ordered Hf₀.₅Ti₀.₅Ge₂ in Amm2 / r²SCAN / bulk modulus 118 GPa